Computed values

Compound	System	Functional	Remark	Result
SiO2 (amorphous, surface OH: 4.1 nm⁻²)	loss peak (mostly the bend of OH bonded to Si) in the infrared difference spectrum (after less before, reacting groups only, field normal to the surface, 20 cm-1 line width) of the step O-H* + O-SiMe2(NMe2)* → (O)2SiMe2* + HNMe2 (earlier: SiMe2(NMe2)2 binds at O-H and loses NMe2 as HNMe2), A_cell = 1.5 nm²	r2SCAN+rVV10	such values missed their lab check in r2SCAN+rVV10; one small patch, and a learned potential made the glass; the product may have lower forms	harmonic frequency 1108 cm⁻¹
H/Si(001)-(2×1) (fully covered apart from the reacting sites)	band of the antisymmetric Si-H stretch of SiH3 bonded to Ge (4 modes per cell) at the reacting site after the step Si2H6(g) → SiH3* + SiH3* (at neighbouring atoms of two dimers in one row (bare Ge and bare Ge)), A_cell = 2.4 nm²	rev-vdW-DF2	the product may have lower forms	mean harmonic wavenumber weighted by IR intensity 2146 cm⁻¹